| Compound | Symmetry | Functional | Result |
|---|---|---|---|
| Nb1 Ta7 | Pmmm, No. 47 | LDA | calculated band gap 0.00 eV |
| Sc4AuAg2Cd | R-3m | r²SCAN | electronic density of states near the Fermi level (within about 0.2 eV) 0.719 states/eV per atom |